Calculated properties

Within ωB97X-D3(BJ), gaseous GaBr3(py)⁺ (doublet, cation of: tribromo(pyridine)gallium) is found to have a max. Hirshfeld spin on any one Br atom of 0.50 and a Hirshfeld spin population on the pyridine ligand of 0.00.

gaseous BBr3(py)⁻ (doublet, anion of: tribromo(pyridine)boron) was studied in ωB97X-D3(BJ), where its max. Hirshfeld spin on any one Br atom equals 0.02 and its Hirshfeld spin population on the pyridine ligand equals 0.94.

gaseous BBr3(CO)⁻ (doublet, anion of: tribromo(carbonyl)boron) was studied in ωB97X-D3(BJ), where its max. Hirshfeld spin on any one Br atom equals 0.05 and its carbonyl ligand Hirshfeld spin population equals 0.81.

Within ωB97X-D3(BJ), gaseous AlBr3(py)⁺ (doublet, cation of: tribromo(pyridine)aluminium) is found to have a max. Hirshfeld spin on any one Br atom of 0.49 and a Hirshfeld spin population on the pyridine ligand of 0.00.